At the DFT-LDA level, Mo2Rh2Pt5(100) (C2/m) (8.2 Å film) shows an E_vac − EF of 5.12 eV. According to r2SCAN meta-GGA, a neutral Ba self-interstitial in Ba2Mg4GaSn3 (P-4m2) (30-atom cell) has a density of electronic states g(E) within roughly 0.4 eV on either side of the Fermi level of 0.231 states/eV per atom. According to DFT-LDA, a neutral missing Pd atom in PdAl5 (I4/mcm) (48-atom cell, Al-rich) (remark: doubtful: it includes the strain energy of another functional's geometry) has a defect formation energy of 1.39 eV. According to DFT-LDA, a neutral missing Co atom in ZrCo2Zn (P4/mmm) (32-atom cell, from the pure elements) (remark: doubtful: it includes the strain energy of another functional's geometry) has a defect formation energy of 1.59 eV. At the DFT (PBEsol) level, a Ni substitutional in V (Im-3m) (1 in 32) shows a density of electronic states g(E) within roughly 0.4 eV on either side of the Fermi level of 1.507 states/eV per atom. According to r2SCAN meta-GGA, NaAlSe2(001) (C2/m) (11.3 Å film) has a calculated bandgap energy of 3.20 eV. According to DFT (PBEsol), CoMnS3(100) (P21/m) (11.3 Å film) has a surface energy of 0.81 J m-2. At the r2SCAN meta-GGA level, a neutral missing Al atom (next to 8 Cu) in RuNiCu8Al2 (P3m1) (36-atom cell) shows a density of electronic states g(E) within roughly 0.4 eV on either side of the Fermi level of 0.539 states/eV per atom. At the HISS level, Pd8Al7Ir (P1) (middle pair) (remark: doubtful: it includes the strain energy of another functional's geometry) shows a pair interaction energy (negative = attractive) of -0.509 eV. According to r2SCAN meta-GGA, a neutral Zr vacancy (6-fold site) in Hf2Zr3N4 (P-3m1) (36-atom cell, from the pure elements) has a defect formation energy of 2.03 eV. At the mTASK level, Pt substituting for Ir in L12 VIr3 (1 in 24) shows a density of electronic states g(E) within roughly 0.4 eV on either side of the Fermi level of 0.515 states/eV per atom. At the MACE-MPA-0 (machine-learned potential) level, AlB2As3(100) (I-4m2) (8.9 Å film) shows a surface energy of 0.63 J m-2.